First-principles data

free pair of neutral neon and lutetium atoms, lowest-energy electronic solution found by scalar-relativistic r2SCAN -> energy of the next electron configuration found above the lowest at 0.35 Å separation 0.59 eV, energy of the next electron configuration found above the lowest at 0.7 Å separation 0.17 eV, energy of the next electron configuration found above the lowest at 0.9 Å separation 0.18 eV, energy of the next electron configuration found above the lowest at 1 Å separation 0.97 eV, energy of the next electron configuration found above the lowest at 1.1 Å separation 0.83 eV, energy of the next electron configuration found above the lowest at 1.2 Å separation 0.73 eV
gas-phase dissociative ionization e⁻ + MoCl5(NHMe2) → MoCl5⁺ + HNMe2 + 2 e⁻ by B2GP-PLYP-D3(BJ)//ωB97X-D3(BJ) (remark: not checked against measurements) -> thermochemical threshold Eth(0 K) 10.15 eV
a 4-atom Sn cluster on bare α-Al2O3(0001), lowest form found, unreacted with the surface by rev-vdW-DF2 (remark: the same calculation in r2SCAN+rVV10 missed its lab check; the program warned about an electronic state; the flat form isn't level) -> binding energy per atom relative to free atoms (positive = bound) 2.94 eV
the reaction H2O* + Cl* → HCl* + OH* on Al-terminated Al3Ti(110) by harmonic transition-state theory on rev-vdW-DF2 (remark: this method missed its lab check on barriers; a lower minimum lies just before the saddle) -> log10 of the forward reaction rate per site in s⁻¹ at unit coverages and 200 °C 7.7, log10 of the forward reaction rate per site in s⁻¹ at unit coverages and 300 °C 8.4, log10 of the forward reaction rate per site in s⁻¹ at unit coverages and 400 °C 8.9
(120) twin interface in monoclinic ZrO₂ by r²SCAN -> d_min(O-O) 2.44 angstrom, shortest O–Zr separation 1.97 angstrom, d_min(Zr-Zr) 3.18 angstrom
initially bare monoclinic HfO2(-111), after adsorbing 1.5 HBr per nm², 1.31 nm² cell by HSE06//r2SCAN+rVV10 -> ΔE_vac vs. the unmodified surface (referenced to the potential deep in the slab) 0.19 eV
gas-phase dissociative electron attachment e⁻ + Ru(acac)2(CO)2 → Ru(acac)(CO)2⁻ + acac, acac: acetylacetonato by PBE0-D3(BJ)//ωB97X-D3(BJ) (remark: not checked against measurements) -> thermochemical threshold Eth(0 K) 1.21 eV
gaseous PtBr2, name: platinum dibromide by ωB97X-D3(BJ) -> Hirshfeld atomic charge of Pt 0.21 e, Hirshfeld charge q(Br) per atom -0.11 e, Pt Hirshfeld spin population 1.23, Hirshfeld atomic spin population of each Br 0.39
free pair of neutral zirconium and palladium atoms, lowest electronic state found, interaction energy divided by the bare nuclear Coulomb repulsion by scalar-relativistic r2SCAN (remark: not checked against measurements) -> screening function φ(0.3 Å) 0.123, screening function φ(0.35 Å) 0.0983, screening function φ(0.4 Å) 0.0788, screening function φ(0.45 Å) 0.0624, screening function φ(0.5 Å) 0.0503, screening function φ(0.6 Å) 0.0343
4H-SiC, complex formed by Cl at the C position and H at an interstitial site (Cl_C–Hᵢ), 4H polytype, charge +1, spin 1/2, on the quasi-cubic site of C, about C1 symmetry, nucleus: Si with 4 C at 1.89 to 1.90 Å and 1 Si at 2.61 Å, 2.61 Å from the atom with the most spin by DD-PBE0 on HSE06 geometries -> site spin magnetisation (Voronoi-cell integration) 0.068 electrons
amorphous In-Ga-Zn oxide (In:Ga:Zn = 1:3:6), O atom (neighbours Zn at 1.85 Å (which has 3 O), Zn at 1.90 Å (4 O), Zn at 1.94 Å (4 O); 2.81 Å from the defect) at an O vacancy (charge 0; the missing O was bonded to 1 In, 1 Ga and 1 Zn; nearest metals Ga at 1.7 Å, In at 1.8 Å, Zn at 2.5 Å, Zn at 3.3 Å and Zn at 3.5 Å), 1 eV broadening, energy scale calibrated to ZnO's measured peak by LAK with a full core hole on r2SCAN geometries (remark: not checked against measurements; a learned potential made the glass) -> O K-edge XANES peak height (absolute cross section, peak 1 of 3) 0.88 Mb, O K-edge absorption cross section at the 2nd of 3 peaks 0.44 Mb, O K-edge absorption cross section at the 3rd of 3 peaks 0.39 Mb
indium gallium oxide (amorphous, 2 In per 1 Ga), O atom (bonded to 5 In; 2.99 Å from the defect) at interstitial H (charge +1; as a hydroxyl; nearest metals In at 2.4 Å, In at 2.6 Å, In at 2.7 Å, In at 2.7 Å and Ga at 2.9 Å) by r²SCAN (remark: not checked against measurements; a learned potential made the glass; without the cell's charged background, about 0.2 eV higher per unit of positive charge; with the core hole its sign may differ) -> initial-state O 1s core-level binding energy shift relative to the O average in the defect-free film 0.10 eV, O 1s binding energy shift in the initial-state approximation, relative to the same atom without the defect 0.12 eV
the reaction TiCpCl3* + H* → TiCl3* + CpH* on Si-terminated C49-TiSi2(021) (axes a < c < b) by harmonic transition-state theory on RPBE//rev-vdW-DF2 (remark: only an estimate, as no saddle converged) -> log10 of the forward reaction rate per site in s⁻¹ at unit coverages and 200 °C -2.1, log10 of the forward reaction rate per site in s⁻¹ at unit coverages and 300 °C 0.6, log10 of the forward reaction rate per site in s⁻¹ at unit coverages and 400 °C 2.4
Cu(111) with adsorbed cyclo-CH(O)CHCHCHCH by rev-vdW-DF2 -> net charge of the adsorbed species by Bader analysis -0.70 e, ΔΦ upon adsorption (1 adsorbate per 0.9 nm²) -0.84 eV, maximum harmonic vibrational wavenumber of the adsorbate 3112 cm⁻¹
an isolated pair of neutral Li and Tl atoms, lowest electronic state found by scalar-relativistic r2SCAN -> energy of the next electron configuration found above the lowest at 1.8 Å separation 0.19 eV, energy of the next electron configuration found above the lowest at 2 Å separation 0.17 eV, energy of the next electron configuration found above the lowest at 2.2 Å separation 0.47 eV, energy of the next electron configuration found above the lowest at 2.4 Å separation 0.28 eV
(110) surface of germanium with every outermost atom terminated by a single hydrogen atom, etch step (*Ge)(*GeH)2GeF + H2O(g) → (*Ge)(*GeH)GeF(OH) + *GeH2 (H2O breaking the Ge-Ge chain bond), cell area 1.36 nm² by HSE06-D3(BJ)//r2SCAN+rVV10 (remark: its k-points omit Γ, so the gap may be too wide) -> theoretical thin-slab energy gap before the reaction step, taking surface states into account 2.48 eV, vacuum-aligned HOMO level of the starting slab -5.36 eV, slab LUMO energy vs. vacuum before the reaction step -2.88 eV, theoretical electronic band gap of the thin slab in the transition structure, with surface states included 2.36 eV, theoretical electronic gap of the thin slab model with surface-bound products, counting surface states 2.42 eV
Si-F hydrolysis of Si(OSiH₃)₃-F (fluorinated SiO₂ cluster model, aqueous, H₃PO₄-assisted), 1 M etchant, 3 more waters treated explicitly, associative channel by B3LYP-D4/C-PCM (remark: this method missed its lab check) -> Gibbs free energy at 25 °C of the upper point relative to the lower point (points taken from the ωB97M-V barrier) 71.1 kJ/mol
CoSi2, B step (close-packed, with a triangular microfacet) on the (111) surface, fluorite structure, unreconstructed, terrace ending in a whole Si-Co-Si layer, one layer high, from the vicinal (553) surface with terraces 14.1 Å wide, lowest-energy edge termination in PBEsol at midway chemical potentials, whose least coordinated atom is Co with 6 neighbours, stoichiometric by r2SCAN+rVV10 on rescaled PBEsol geometries (remark: rough, as it depends on the slab's thickness; such dipoles came out smaller than the few measured ones) -> dipole moment per step-edge period μ_step (positive for a work function decrease) 0.183 D
anatase TiO2 with 1 Ba for Ti and 1 O vacancy in 8 formula units, lowest arrangement found, stress-free, space group Cm by r2SCAN+rVV10 (remark: not checked against measurements; the anatase cell is probably only metastable; the anatase cell is partly reconstructed) -> mean Ti–X distance (X = bonded atom) 1.905 angstrom, ECN of Ti 5.1, mean Ba–X distance (X = bonded atom) 2.708 angstrom, ECN of Ba 6.9
a-SiCN:H (21 at.% H, Si₄₆N₃₂C₂₆H₂₈), reaction Si-C + NH3 → Si-NH2 + H-C of one molecule with one Si-C bond, single site chosen for low TS energy, bond length: 1.96 Å, attacked Si coordination: 1 H + 3 C, leaving C coordination: 4 Si, angles to the bond at that C: 87°, 99°, 117° by PBE0-D3(BJ) on r2SCAN+rVV10 geometries (remark: barely checked against measurements; the glass is a bond-switching model; other bonds change too; this glass's gap and easiest reactions may be those of defects; probably about 0.2 eV too low, to judge by coupled cluster on molecules; the highest of 2 saddles) -> ETS (vs. free gas + empty glass) 0.19 eV, ETS − E(lowest state of the molecule beside the bond) 0.54 eV
Si(100)-(2×1), with one H on each dimer atom, band of the symmetric Si-O stretch of O bonded to C and Si (mixed with the Si-C stretch of CH2 bonded to C and Si; one mode per cell) at the reacting site after the step Si-H* + Si(nPr)(OMe)3 → Si-Si(nPr)(OMe)2* + MeOH, 1.2 nm² cell by r2SCAN+rVV10 (remark: the product may have lower forms) -> average length of the bonds undergoing the stretching vibration 1.645 angstrom, longitudinal interatomic force constant (Cartesian IFC) of the bond 23.6 eV/Å², fraction of the band's vibrational character from the assigned motion 39 %
yttrium–gallium co-doped tetragonal ZrO₂ (P42/nmc), on 3.12% and 3.12% of cation sites respectively, with 1.56% of O sites vacant as compensation, σ = 0, single SQS configuration, Zr₃₀YGaO₆₃ by r2SCAN+rVV10 (remark: not checked against measurements) -> bulk modulus (Voigt–Reuss–Hill average) 191 GPa, Hill shear modulus, GH 74 GPa
gas-phase reaction AlH2(hfac) → AlH(hfac) + H, hfac: hexafluoroacetylacetonate by ωB97M(2)//PBE0-D3(BJ) (remark: not checked against measurements) -> enthalpy change for the reaction at 298 K 273.8 kJ/mol
freestanding (10-10)-oriented film of wurtzite AlN (P63mc, 7 cation layers thick), before adsorption by PBEsol on r2SCAN+rVV10 geometries (remark: not checked against measurements) -> E_surf (mean of both faces) 2.35 J/m^2, E_rel (ref. bulk WZ, P63mc) 323.6 meV per cation, absolute vacuum-level difference between the two surfaces 0.00 eV